Calculated properties

Formula; Symmetry; Functional; Result
SbTe3; Cmcm; r²SCAN+rVV10; formation enthalpy 0.07 eV/atom
hexagonal MnLi4O3; P63/mmc, #194; r²SCAN+U; net spin moment 0.00 μ_B/atom